According to PET-MAD-S 1.6 (machine-learned potential), ZnTi4GeC2 (P-6m2, hexagonal) (+2% biaxial strain in the (10-10) plane) has a strain energy of 8.920 meV atom⁻¹ and a half-trace of the in-plane stress tensor (compression negative) of 5.037 GPa.